First-principles data

When an adlayer of CO on Mo/Si-terminated tetragonal MoSi2(110) (1.25 nm² cell) is calculated with harmonic free energies on rev-vdW-DF2 (remark: not checked against measurements; rough, and ignores reactions), the equilibrium coverage at 200 °C and 10 Pa CO is 5.6 per nm², the equilibrium coverage at 300 °C and 10 Pa CO is 5.6 per nm² and the equilibrium coverage at 400 °C and 10 Pa CO is 5.6 per nm².